Computed values

HfTi₂N₃ (space group I4/mmm) | GGA-PBEsol | lowest ω_opt(Γ) (< 0 if imaginary): 162.7 cm-1
Sn2GeSi (space group R3m) | PET-OMat-S (machine-learned potential) | lowest ω_opt(Γ) (< 0 if imaginary): 46.58 cm-1
CdAl₄ (space group R-3m) | GGA-PBE | lowest ω_opt(Γ) (< 0 if imaginary): 24.62 cm-1
PbCdTe₂ (space group R-3m) | MACE-MPA-0 (machine-learned potential) | lowest ω_opt(Γ) (< 0 if imaginary): 34.61 cm-1
Hg₂Zn₂S₃Se (space group P3m1) | PET-MAD-S 1.6 (machine-learned potential) | lowest ω_opt(Γ) (< 0 if imaginary): 21.16 cm-1
Fe₂CoPd (space group P4/mmm) | EAM (force field) | lowest ω_opt(Γ) (< 0 if imaginary): 126.8 cm-1
RuCoSi₂ (space group P4/mmm) | GGA-PBEsol | lowest ω_opt(Γ) (< 0 if imaginary): 132.7 cm-1
TaNbP4 (space group Cm) | PET-OMat-S (machine-learned potential) | lowest ω_opt(Γ) (< 0 if imaginary): 139.4 cm-1
HfZrTiN₃ (space group Imm2) | PET-MAD-S 1.6 (machine-learned potential) | lowest ω_opt(Γ) (< 0 if imaginary): 138.6 cm-1
InGa2Al2Sb5 (space group R3m) | MACE-MPA-0 (machine-learned potential) | lowest ω_opt(Γ) (< 0 if imaginary): 29.52 cm-1
Zr₃MoC₄ (space group C2/m) | PET-OMAD-S (machine-learned potential) | lowest ω_opt(Γ) (< 0 if imaginary): 134.8 cm-1
Ru₂GaP (space group P2₁) | PET-MAD-S 1.6+D3(BJ) (machine-learned potential) | lowest ω_opt(Γ) (< 0 if imaginary): 122.6 cm-1